Crystal	Space group	Method	Result
AuAg2Sn	P3m1	SCAN	density of electronic states g(E) within roughly 0.2 eV on either side of the Fermi level 0.274 states/eV per atom
ordered Zr<sub>0.25</sub>Hf<sub>0.75</sub>C	Pmmm	PBEsol	density of electronic states g(E) within roughly 0.2 eV on either side of the Fermi level 0.144 states/eV per atom
CuAl<sub>2</sub>	Immm	rVV10	density of electronic states g(E) within roughly 0.2 eV on either side of the Fermi level 0.346 states/eV per atom; Fermi velocity averaged over the Fermi surface 10.85 10⁵ m/s
NiAs-type SnPt	P6<sub>3</sub>/mmc	PBE	density of electronic states g(E) within roughly 0.2 eV on either side of the Fermi level 0.364 states/eV per atom; Fermi velocity averaged over the Fermi surface 9.714 10⁵ m/s